Crystal  Space group  Case  Functional  Remark  Energy of formation [eV/atom]
Cd4AsPCl2  Pm, No. 6  superlattice period 1 + 1  PBEsol  -  -0.32
MoVS2Te2  P3m1  -  LAK  doubtful: it includes the strain energy of another functional's geometry  -0.54